First-principles data

BH2OH(ads) on Mo(110) | rev-vdW-DF2 (remark: this method missed its lab check on binding energies) | adsorption free energy in the harmonic approximation at 200 °C and 10 Pa: -0.89 eV | adsorption free energy in the harmonic approximation at 300 °C and 10 Pa: -0.62 eV | adsorption free energy in the harmonic approximation at 400 °C and 10 Pa: -0.35 eV